Computed values

O2 on 4H-polytype SiC(000-1) whose top C atoms each carry one H, molecularly adsorbed at 1.02 per nm² by r2SCAN+rVV10 (remark: the gap nearly closes, so it's sensitive to the cell and method; at best metastable, as a reacted form is lower in r2SCAN+rVV10) => adsorption-induced deformation energy of the surface 0.00 eV, distortion energy of the adsorbate, E_dist,ads 0.00 eV, interaction energy of adsorbate and substrate frozen in their adsorbed geometries -0.10 eV, non-local dispersion part of the adsorption energy -0.07 eV, ΔZPE_ads 0.01 eV, harmonic wavenumber of the highest-frequency adsorbate mode 1578 cm⁻¹
SiBr4(ads) on bare monoclinic-phase ZrO2(-111), molecularly adsorbed at 0.75 per nm² by r2SCAN+rVV10 (remark: at best metastable, as a reacted form is lower in r2SCAN+rVV10) => adsorption-induced deformation energy of the surface 0.04 eV, distortion energy of the adsorbate, E_dist,ads 0.02 eV, interaction energy of adsorbate and substrate frozen in their adsorbed geometries -0.95 eV, non-local dispersion part of the adsorption energy -0.50 eV, ΔZPE_ads 0.01 eV, harmonic wavenumber of the highest-frequency adsorbate mode 491 cm⁻¹